[r2SCAN molecular dynamics] Si0.5Ge0.5(100)-(2×1):H surface (initially one H per dimer atom) with HF added at a coverage of 2.4 nm⁻², recoil ejection of H from the surface, H atom 1.66 Å below the topmost atom, with 1 H-Ge bond to the surface, 3.349 eV recoil along the outward surface normal, 1.22 nm² cell, 0 K, single trajectory: mag. moment on the H (atomic spheres, 2.25 fs) = 0.00 Bohr magnetons, mag. moment on the H (atomic spheres, 5.24 fs) = 0.00 Bohr magnetons, mag. moment on the H (atomic spheres, 9.71 fs) = 0.33 Bohr magnetons, mag. moment on the H (atomic spheres, 16.05 fs) = 0.36 Bohr magnetons, mag. moment on the H (atomic spheres, 24.2 fs) = 0.38 Bohr magnetons
[r2SCAN molecular dynamics] initially clean asymmetric-dimer Si(100)-p(2×2) with H added to a coverage of 10.2 × 10¹⁴ atoms/cm², recoil ejection of H from the surface, outermost H atom with 1 H-Si bond to the surface, 3.694 eV recoil along the outward surface normal, 1.18 nm² cell, 0 K, single trajectory: mag. moment on the H (atomic spheres, 2.14 fs) = 0.00 Bohr magnetons, mag. moment on the H (atomic spheres, 4.94 fs) = 0.00 Bohr magnetons, mag. moment on the H (atomic spheres, 9.15 fs) = 0.32 Bohr magnetons, mag. moment on the H (atomic spheres, 15.17 fs) = 0.36 Bohr magnetons